Q: What does DFT-HSE06 give for the Sr2GeO4 (010) surface in P21/m (14.6 Å thin film)?
A: The ionisation energy is 6.88 eV.

Task: estimate the DFT-HSE06 result for the (100) surface of RbLiSe in P4/nmm (20.5 Å film).
Answer: ionisation energy 4.55 eV